Calculations on LiSc2BiO6 (space group R3) (R3 order with 25% unlike pairs) with PBE0 yield a computed energy gap of 4.62 eV.

With r2SCAN+D3(BJ), we obtain for SbGaF6 (space group R-3) a V/N of 13.6 A^3/atom.